Simulation summary

r2SCAN+DMFT at 600 K with no U on the anions run on calcium lanthanum chromium oxide (CaLaCr2O6) [Pmn21] (remark: as a metal, which may be false) finished: DMFT optical spectral weight below 0.5 eV relative to band theory = 18 %, visible light transmittance of a 10 nm metal film (DMFT) = 75 %, solar absorptivity of the planar metal surface from dynamical mean-field theory = 81 %, DMFT absorption coefficient at 633 nm = 6.9 per μm, reflectivity at 633 nm (DMFT) = 18 %, energy gap of the paramagnetic state in the DFT+DMFT calculation of optical properties = 0.0 eV